{"compound": "PtGa2O5", "space_group": "C2/c, No. 15", "method": "HSE", "volume per atom [A^3/atom]": 10.3}
{"compound": "CaTeO4", "space_group": "Pbcn", "method": "r²SCAN", "magnetic moment [μ_B/atom]": 0.00}
{"compound": "LaAsO", "space_group": "Cmcm, No. 63", "method": "LDA", "magnetic moment [μ_B/atom]": 0.00}
{"compound": "ZnBeTeSe", "space_group": "R3m", "method": "r2SCAN+rVV10", "volume per atom [A^3/atom]": 22.4}
{"compound": "LiTaO2", "space_group": "P63/mmc", "system": "temperature: 300", "method": "r²SCAN", "c-axis κ_lat at 300 K from first-principles Boltzmann transport (r²SCAN) [W m-1 K-1]": 8.07}
{"compound": "Nd4TaN5", "space_group": "C2/m, No. 12", "method": "r²SCAN", "formation energy [eV atom⁻¹]": -1.49}
{"compound": "Th3RuAsO5", "space_group": "P4/nmm, No. 129", "system": "(102) slab", "method": "r²SCAN", "γ_surf [J m-2]": 1.18}
{"compound": "tetragonal PdO", "space_group": "P42/mmc, No. 131", "system": "(100) slab", "method": "r²SCAN", "electron work function [eV]": 5.62}
{"compound": "CuGaGe2P4", "space_group": "I-42m", "method": "HSE", "calculated bandgap [eV]": 0.73}
{"compound": "Cs4Cu2Cd5S8", "space_group": "Pnc2, No. 30", "method": "r²SCAN", "rigidity modulus [GPa]": 11, "elastic modulus [GPa]": 29}
{"compound": "KBa3O2", "space_group": "Pmmn, No. 59", "method": "r²SCAN", "width of the transparency window above the lowest plasmon [eV]": 1.23, "hyperbolic window width ΔE [eV]": 0.00, "metric chroma (C*)": 58, "CIELAB L*": 64, "CIELAB a*": -3, "CIELAB b*": 58}
{"compound": "Mo6B5", "space_group": "Amm2, No. 38", "system": "(013) slab", "method": "GGA-PBEsol", "γ_surf [J m-2]": 3.27}